Simulation summary

r²SCAN molecular dynamics gives the recoil ejection of C from the surface of bare 4H-SiC(11-20) (single trajectory, C bonded to 4 Si atoms of the slab and 1.56 Å lower than the highest atom, given 17.77 eV of kinetic energy along the outward normal, 1.07 nm² supercell, T = 0 K) a max. C restoring force of 11.43 eV/Å, a height gained by the carbon atom at the force maximum of 0.71 Å, a polar emission angle as the C comes clear of the surface of 64 degrees, a lateral kinetic energy of the C atom as it clears the surface of 2.68 eV, a kinetic energy of the substrate when C clears the surface of 1.13 eV and a largest slab-atom displacement at the moment the ejected C comes clear of 1.01 Å.
r²SCAN+rVV10 predicts that a top Si atom (originally bonded to 4 O) carrying 3 OCH3 (the surface has 3 H on its O atoms) on amorphous SiO₂ with 1.4 free OH per nm² (cell area 1.45 nm²) (remark: a state may be metastable; another Si also takes a fifth neighbour, which the equation doesn't show; one patch of a glass that a learned potential made; the site is in a strained three-membered ring; the surface is metastable, as it has a lower form) has an outward shift of the Si atom of 1.58 Å.